DFT results

GGA-PBEsol gives Pd3Cu4 [Fmmm, orthorhombic] (remark: doubtful: it relaxed to a cell whose proportions differ from the given one's by over 8%) a V/N of 12.8 Å³ per atom.

TASK predicts that MoSSe [Pnnm] has a strong-absorption edge at α = 10 × 10⁴ cm⁻¹ of 1.954 eV, a R at 589 nm of 37.50 %, a refractive index at 589 nm of 4.022, an Im(ñ) at 589 nm of 0.720, a refractive index at 193 nm of 1.777 and an Im(ñ) at 193 nm of 2.538.

HSE gives the LaFeSi2(001) surface [Cmcm, orthorhombic] (6.0 Å thick film) a theoretical band gap of 0.00 eV.

TM predicts that the Ba_La defect in Sr2La2O5 [Cmce, orthorhombic] (1/8 substitution) (remark: doubtful: the moment doesn't fit the electron count, so bands are partly filled on this k-mesh) has a theoretical max. energy gap near E_F of 3.407 eV and a theoretical E_LUMO − E_HOMO of 0.000 eV.

MACE-MPA-0 (machine-learned potential) predicts that Sb substituting for Co in fluorite-type CoSi2 [Fm-3m] (1 in 8) has an energy of substitution of 4.61 eV.

HSE gives Mg2CdZnO4 [Cmmm] a theoretical band gap of 2.39 eV.

rev-vdW-DF2 gives a sheet of YFBr2 [Immm] (2 layers) an ionization potential (IP) of 7.57 eV.

GGA-PBEsol gives the neutral Vac_Al defect (next to 4 P) in GaAl5P3Sb3 [Pmm2, orthorhombic] (24-atom simulation cell) (remark: doubtful: the moment doesn't fit the electron count, so bands are partly filled on this k-mesh) a theoretical max. energy gap near E_F of 0.384 eV and a theoretical E_LUMO − E_HOMO of 0.000 eV.

WC predicts that the FeNi2(110) surface [I4/mmm, tetragonal] (5.2 Å thick film) has a WF of 4.62 eV.

PBEsol+SOC predicts that the CsLiI2(100) surface [P4/nmm, tetragonal] (11.0 Å thick film) has a theoretical direct gap E_g,dir of 3.701 eV.

r²SCAN gives the Ga_In defect in Sc10In3Te3 [P-62m, hexagonal] (1/6 substitution) an energy of substitution of -0.39 eV.

HSE predicts that TiVAs [P4/nmm, tetragonal] has a density of electronic states g(E) within roughly 0.2 eV on either side of the Fermi level of 0.486 states/eV per atom.

GGA-PBEsol predicts that NbB2 [P63/mmc, hexagonal] has a V/N of 9.7 Å³ per atom.

GGA-PBEsol predicts that HgZnSeTe [P3m1, trigonal] has a theoretical band gap of 0.00 eV.

BEEF-vdW predicts that the Rh_Au defect in TiAu2 [I4/mmm, tetragonal] (1/18 substitution) has a density of electronic states g(E) within roughly 0.4 eV on either side of the Fermi level of 0.658 states/eV per atom, a degree of spin polarisation around E_F of 15.23 %, a total magnetization of the cell of 1.908 μ_B and a largest single-site spin moment (m_max) of 0.413 μ_B.

r²SCAN gives La substituting for Zr in Zr2Si [I4/mcm] (1 in 16) an a of 6.675 Å, a lattice parameter c of 5.354 Å, a mean distance between the dopant and its 15 nearest neighbours of 3.292 Å and a change in cell volume per atom of 2.439 %.

r²SCAN gives SrPbZnReO6 [I-4, tetragonal] a density of electronic states g(E) within roughly 0.4 eV on either side of the Fermi level of 0.291 states/eV per atom, a degree of spin polarisation around E_F of 89.92 %, a largest single-site spin moment (m_max) of 0.809 μ_B and a mixing energy relative to Sr2ZnReO6 and Pb2ZnReO6 in the I4/m structure of 0.269 meV per atom.

PET-OMat-S (machine-learned potential) gives Zr2TiFe2Cu [I4/mmm, tetragonal] a formation energy of -0.19 eV/atom.

HSE predicts that a (0001) film of Li2NiO2 (about 10 Å thick, with Ag for the outermost Li) has a theoretical band gap of 0.00 eV.

r²SCAN gives the (101) surface of CaAgF4 [I41/a] (9.9 Å film) a WF of 7.04 eV.

r²SCAN gives InAl4As2Sb3 [Cm, monoclinic] a hole effective mass m_h* harmonically averaged over directions of 0.205 m₀.

HSE12s+SOC predicts that the BaCaZnP2(100) surface [Cmc21, orthorhombic] (6.3 Å thick film) has a theoretical direct gap E_g,dir of 1.193 eV.

HSE predicts that the LiCNS(010) surface [Pnma, orthorhombic] (7.3 Å thick film) (remark: doubtful: the cells may differ in a second way, such as a distortion that only some of them made, so their differences needn't come from the stated change) has an electron affinity of 1.63 eV.

PBEsol+DMFT predicts that the DyNiIn2(001) surface [Cmcm, orthorhombic] (7.4 Å thick film) has a long-time d-shell moment in the paramagnet (maximum over sites) of 0.046 μ_B, a maximum instantaneous local moment of a d shell of 0.996 μ_B and a quasiparticle mass enhancement of 1.091.

GGA-PBEsol predicts that Ni substituting for Cr (site 1 of 3) in Cr3HfTi2N6 [P3m1] (1 in 12) has a density of electronic states g(E) within roughly 0.4 eV on either side of the Fermi level of 0.499 states/eV per atom and a largest single-site spin moment (m_max) of 2.124 μ_B.

PET-OMAD-S (machine-learned potential) gives Mo substituting for W in Bi2WO6 [Aea2] (1 in 4) an energy of substitution of 0.78 eV.

WC predicts that Cu4Zn3 [I4/mmm] has a density of electronic states g(E) within roughly 0.4 eV on either side of the Fermi level of 0.259 states/eV per atom.

v2-sregTM gives Nb2W2MoC5 [P3m1, trigonal] a density of electronic states g(E) within roughly 0.4 eV on either side of the Fermi level of 0.431 states/eV per atom.

rev-vdW-DF2 gives the (110) surface of TaW2Mo [F-43m] (9.0 Å film) (remark: doubtful) a density of electronic states g(E) within roughly 0.2 eV on either side of the Fermi level of 0.686 states/eV per atom.

GGA-PBEsol predicts that the neutral Cu_i defect in Mg4CdZnSe6 [P2/m, monoclinic] (48 atoms per supercell, pure elements as reference) (remark: doubtful) has an E_form of 0.63 eV.

N12 gives Au substituting for Pt (next to 8 Ni and 4 Pt) in Pt3Ni5 [Cmmm] (1 in 12) a density of electronic states g(E) within roughly 0.4 eV on either side of the Fermi level of 1.573 states/eV per atom, a degree of spin polarisation around E_F of -40.76 %, a total magnetization of the cell of 15.28 μ_B and a largest single-site spin moment (m_max) of 0.666 μ_B.

LDA predicts that the neutral O_i defect in KAgSiF6 [P312, trigonal] (27-atom simulation cell) has a total magnetization of the cell of 2 μ_B and a largest single-site spin moment (m_max) of 0.636 μ_B.